Simulation summary

crystal & theory & remark & AR [fΩ m²] & average reflection probability R [%] & Landauer G/A [×10¹⁵ S/m²] \\
\hline
(20$\bar{2}$1)[1$\bar{2}$10] symmetric tilt GB in hcp Hf & PBEsol with spin–orbit coupling + Landauer transport & the same calculation in r2SCAN missed its lab check & 1.94 & 49.5 & 0.2550 \\